DFT results

Crystal & Symmetry & System & Method & Remark & Result \\
\hline
tetragonal Pd4Au3Zn & P4/mmm & (110) facet & RPBE & on the Pd2AuZn side of (110), next to Pd & dissociation barrier of adsorbed H2S (RPBE) 0.35 eV; DFT-RPBE transition state energy for dissociative chemisorption of H2S -0.056 eV; dissociative chemisorption energy of H2S with fragments on neighbouring sites at the RPBE level -0.79 eV \\
orthorhombic TmNiB4 & Pbam & (211) facet & RPBE & on (211), next to Tm & dissociation barrier of adsorbed H2S (RPBE) 0.09 eV; DFT-RPBE transition state energy for dissociative chemisorption of H2S -0.333 eV \\